DFT results

When WO2 in R3m is calculated with HSE06+D3(BJ), the computed smallest valence-to-conduction band gap at the same k-point is 2.311 eV.
We ran r²SCAN on Pt7Ni in Fm-3m (-2% uniaxial strain along [111]) (remark: doubtful) and found that its average volume per atom is 14.8 Å³ per atom.
We ran r²SCAN on PtN2 in Pa-3 and found that its hole eff. mass (directional harmonic avg.) is 0.268 m_0.
When BeCd3Se2Te2 in Pmm2 is calculated with r²SCAN, the strong-absorption edge at α = 10 × 10⁴ cm⁻¹ is 2.566 eV, the reflectance (589 nm) is 24.75 %, the index of refraction at 589 nm is 2.964, the index of refraction at 193 nm is 1.747 and the 193 nm extinction coefficient is 2.066.
We ran PET-OMAD-S (machine-learned potential) on Nb6C5N in P-31m (remark: without LO-TO splitting) and found that its maximum zone-center phonon frequency (no LO-TO splitting) is 720 cm⁻¹.
We ran PBEsol+D3 on C3HClO3 in P21/c and found that its electron effective mass m* is 4.08 m_0.
We ran HSE on SbNiF6 in R-3 and found that its magnetization M is 0.13 μ_B/atom.
When Ga4NP2As in Cm (uniaxial strain ε = -1.5% along [001]) is calculated with SOGGA, the average volume per atom is 17.8 Å³ per atom.